DFT results

formula; case; theory; remark; solution energy of lutetium for host + bixbyite Lu2O3 → Lu-doped host + monoclinic ZrO2 [eV per Lu]; vacuum-level offset of the doped film minus that of the undoped film (dopant-side face relative to the opposite face) [eV]
freestanding (-111)-oriented monoclinic ZrO2 (P21/c) thin film with a thickness of 6 cation layers; Zr-site Lu doping in the second metal layer, 2 Lu and 1 vacant O site per 44 Å² of film, uncapped; LDA on r2SCAN+rVV10 geometries; "not checked against measurements; includes a move of the O vacancy to the surface"; 0.073; -0.65